First-principles data

With DFT (r2SCAN), we obtain for RhSn2 intermetallic (Fm-3m) a density of states within about 0.4 eV of the Fermi level of 0.369 states/eV per atom.
Calculations on a Ti_Sc center (site 2 of 2) in Sc6AsS5 (C2/m) (4.17% Ti) with HSEsol yield a density of states within about 0.4 eV of the Fermi level of 0.399 states/eV per atom.
Calculations on B substituting for C (next to 3 Si and 1 Ti) in NbTi2SiC4 (P3m1) (1 in 16) with hybrid DFT (HSE06) yield a density of states within about 0.4 eV of the Fermi level of 0.278 states/eV per atom.
With hybrid DFT (HSE06), we obtain for Hf substituting for Sc in ScAgGa (P63/mmc) (1 in 12) a density of states within about 0.4 eV of the Fermi level of 0.436 states/eV per atom.
With HSE12s, we obtain for a C_i (q = 0) center in titanium telluride (Ti5Te8) (C2/m) (26-atom cell) a density of states within about 0.4 eV of the Fermi level of 0.391 states/eV per atom.
Calculations on a H_i (q = 0) center in RhPd8 intermetallic (I4/mmm) (27-atom cell) with hybrid DFT (HSE06) yield a density of states within about 0.4 eV of the Fermi level of 1.206 states/eV per atom.
Calculations on MnCo4In (F-43m) with vdW-DF-cx yield a density of states within about 0.4 eV of the Fermi level of 1.204 states/eV per atom, a spin polarisation near the Fermi level of -55.06 % and a largest spin moment on one atom of 3.374 μB.
Calculations on bcc Au with mBEEF yield a density of states within about 0.4 eV of the Fermi level of 0.269 states/eV per atom.